When Br on Se's site in GeAsSe [C2/m] is calculated with r²SCAN+rVV10 with HSE06 band edges (remark: further charges may be stable), the ZPL position for hole capture by a center of charge -1 is 0.67 eV, the lattice reorganization energy λ (h⁺ capture, initial q = -1) is 0.20 eV, the ⟨ħω⟩ (h⁺ capture, initial q = -1) is 16 meV, the classical hole capture barrier (q = -1) is 0.27 eV, the peak photon energy emitted if hole capture by the -1 charge state is radiative is 0.47 eV and the PL band width W(300 K) for hole capture by the -1 state is 0.25 eV. We ran r²SCAN with HSE06 band edges on a Sm-for-Sr substitution (SmSr) in strontium pentafluoroaluminate (SrAlF5) [P2_1/c] (site 4e at 0.18 0.22 0.36) and found that its ZPL position for hole capture by a center of charge 0 is 8.63 eV, its lattice reorganization energy λ (h⁺ capture, initial q = 0) is 1.70 eV, its ⟨ħω⟩ (h⁺ capture, initial q = 0) is 52 meV, its lower limit of the Huang-Rhys parameter for hole capture at q = 0 is 32.7, its classical hole capture barrier (q = 0) is 7.05 eV and its peak photon energy emitted if hole capture by the 0 charge state is radiative is 6.93 eV. We ran r²SCAN with HSE06 band edges on a missing Li atom (VLi) in TiLiF5 [C2/c] (remark: further charges may be stable) and found that its zero-phonon line energy E_ZPL for capture of an electron by the defect with charge 0 is 4.94 eV, its Franck–Condon shift for electron capture at charge 0 is 2.64 eV, its average phonon energy ⟨ħω⟩ for electron trapping at a defect of charge 0 is 64 meV, its lower bound on the electron–phonon coupling strength (Huang–Rhys S) for electron capture at defect charge 0 is 40.9, its classical NMP barrier (e⁻ capture, initial charge state 0) is 0.50 eV and its emission peak energy for radiative electron capture in charge state 0 is 2.30 eV. When V on Ca's site in Ca2SiS4 [Pnma] (site 4c at 0.23 0.25 0.48) is calculated with r²SCAN with HSE06 band edges, the zero-phonon line energy E_ZPL for capture of an electron by the defect with charge +1 is 2.92 eV, the Franck–Condon shift for electron capture at charge +1 is 0.44 eV, the average phonon energy ⟨ħω⟩ for electron trapping at a defect of charge +1 is 41 meV, the lower bound on the electron–phonon coupling strength (Huang–Rhys S) for electron capture at defect charge +1 is 10.5, the classical NMP barrier (e⁻ capture, initial charge state +1) is 3.54 eV and the emission peak energy for radiative electron capture in charge state +1 is 2.48 eV.